- ZnMg2O3 (Cmc2_1, No. 36): rigid-ion Morse (force field) energy of mixing ΔE_mix (reference states: ZnO and MgO, both in space group P63mc) -0.935 meV per atom
- Zn5MgO6 (P31m, No. 157): HSE06 (remark: doubtful: it includes the strain energy of another functional's geometry) energy of mixing ΔE_mix (reference states: ZnO and MgO, both in space group P63mc) -3.550 meV per atom